Simulation summary

Task: estimate the r2SCAN meta-GGA result for the point defect Ta_C in 4H-silicon carbide (4H polytype, quasi-cubic (k) C site, charge +2, 1 unpaired electron, Ta relaxed off the site).
Answer: tantalum–silicon separation for the 4th closest Si in the combined coordination environment of Ta and its unrelaxed site 2.65 Å and Ta–Si stretching force constant for the 4th nearest Si among the neighbors of Ta and of its initial site 5.7 eV/Å²